Task: estimate the LDA result for RuCo2 [P-3m1] (on the lattice of RuIr2).
Answer: N(E) within ~0.2 eV of E_F 1.810 states/eV per atom, mean Fermi speed 2.603 10⁵ m/s, DOS spin polarization near E_F -31.89 % and largest atomic spin magnetic moment 1.758 μB

Task: estimate the PBE+D3(BJ) result for HfTaSe4 [P-6m2, no. 187] (fixed TaMoSe4 cell).
Answer: N(E) within ~0.2 eV of E_F 0.580 states/eV per atom

Q: What does PW91 give for MoCrN2 [P-3m1, no. 164] ((0001) plane strained biaxially by +2%)?
A: The N(E) within ~0.2 eV of E_F is 0.681 states/eV per atom and the mean Fermi speed is 4.242 10⁵ m/s.

Q: What does PBE give for a 2D sheet of MoTaSeTe3?
A: The N(E) within ~0.2 eV of E_F is 0.633 states/eV per atom.